DFT results

RuMn2Al3 (space group P4/mmm) by DFT (r2SCAN) → density of electronic states g(E) within roughly 0.2 eV on either side of the Fermi level 0.397 states/eV per atom, spin polarisation of the electronic states near the Fermi level -21.64 %, largest on-site spin moment 3.157 Bohr magnetons
V2MoSn (space group Ama2, no. 40) by LAK (remark: doubtful: the average over energy may be far from the value at the Fermi level itself, and can even change the other way) → density of electronic states g(E) within roughly 0.2 eV on either side of the Fermi level 0.441 states/eV per atom
ErZn5 (space group P6/mmm) by DFT (r2SCAN) → density of electronic states g(E) within roughly 0.2 eV on either side of the Fermi level 0.899 states/eV per atom, spin polarisation of the electronic states near the Fermi level -68.57 %, largest on-site spin moment 2.740 Bohr magnetons
NbSSe (space group R3m) by GFN1-xTB (tight binding) (remark: doubtful: it relaxed to a cell whose proportions differ from the given one's by over 8%) → density of electronic states g(E) within roughly 0.2 eV on either side of the Fermi level 1.501 states/eV per atom
Sr2PtNiO6 (space group R-3) by DFT (PBEsol) → density of electronic states g(E) within roughly 0.2 eV on either side of the Fermi level 0.608 states/eV per atom
FeCoSe3 (space group Cmc21) by DFT (PBEsol) → density of electronic states g(E) within roughly 0.2 eV on either side of the Fermi level 0.485 states/eV per atom
platinum, -3.6% axial strain along [001] at fixed cross-section by LAK → density of electronic states g(E) within roughly 0.2 eV on either side of the Fermi level 1.757 states/eV per atom, mean carrier speed at the Fermi energy 4.227 10⁵ m/s, ΔE vs. the undeformed cell 16.46 meV/atom, axial stress under uniaxial loading (tensile positive) -9.768 GPa
Co5PtPdNi3 (space group Amm2, no. 38) by WC → density of electronic states g(E) within roughly 0.2 eV on either side of the Fermi level 1.082 states/eV per atom, spin polarisation of the electronic states near the Fermi level -72.55 %, largest on-site spin moment 1.764 Bohr magnetons
Sc2NbB6 (space group P6/mmm), +3.6% shear strain between [11-20] and [1-100] by SCAN+rVV10 → density of electronic states g(E) within roughly 0.2 eV on either side of the Fermi level 0.176 states/eV per atom, ΔE vs. the undeformed cell 10.23 meV/atom, shear stress τ 9.606 GPa
L10 VPt by MN12-SX → density of electronic states g(E) within roughly 0.2 eV on either side of the Fermi level 0.392 states/eV per atom, mean carrier speed at the Fermi energy 7.833 10⁵ m/s
PtCoNi2Al4 (space group Amm2, no. 38) by DFT (PBEsol) → density of electronic states g(E) within roughly 0.2 eV on either side of the Fermi level 0.466 states/eV per atom, spin polarisation of the electronic states near the Fermi level -4.43 %, largest on-site spin moment 0.387 Bohr magnetons
Ti2Nb2CN (space group P3m1, no. 156) by vdW-DF-C09 → density of electronic states g(E) within roughly 0.2 eV on either side of the Fermi level 0.726 states/eV per atom